Calculated properties

We ran RPBE on r²SCAN geometries on Co solute in W in Pm-3n, cubic (remark: the same calculation in r2SCAN missed its lab check on differences between solutes) and found that its equilibrium activation energy of diffusion by vacancies, from its most stable site is 6.17 eV. We ran PBEsol on r²SCAN geometries on La solute in Rh in Fm-3m, cubic (remark: the same calculation in r2SCAN missed its lab check on differences between solutes) and found that its equilibrium activation energy of diffusion by vacancies, from its most stable site is 3.13 eV.